DFT results

Calculations on Cd incorporated on the Si sublattice in tantalum disilicide (space group P6$_{2}$22, no. 180) with DFT (r2SCAN) yield a Bader charge of Cd of -0.17 e, a magnetic moment of Cd of 0 μB, a relaxation volume of 8.8 Å³, a shortest Cd-Si distance of 2.62 Å and a shortest Cd-Ta distance of 2.71 Å.
With DFT (r2SCAN), we obtain for an added Cd atom in HfN (space group Fm-3m) (having taken the site of one N, which it pushed off) a Bader charge of Cd of -0.92 e, a magnetic moment of Cd of 0 μB, a relaxation volume of 29.5 Å³, a shortest Cd-N distance of 2.03 Å and a shortest Cd-Hf distance of 2.46 Å.